crystal  symmetry  system  method  remark  result
TmOI  P4/nmm  Se on I's site  DFT-HSE06  4f levels left out  (+1/0) thermodynamic transition level above the valence band edge 0.89 eV; (+1/0) thermodynamic transition level below the conduction band edge 3.38 eV; (0/-1) thermodynamic transition level above the valence band edge 0.93 eV; (0/-1) thermodynamic transition level below the conduction band edge 3.34 eV
tetragonal AgGaSiSe4  I-4  selenium vacancy  r2SCAN+rVV10 with HSE06 band edges  -  no. of unpaired e⁻ (charge +2) 0.00; no. of unpaired e⁻ (charge 0) 0.00; no. of unpaired e⁻ (charge -1) 1; no. of unpaired e⁻ (charge -2) 0.00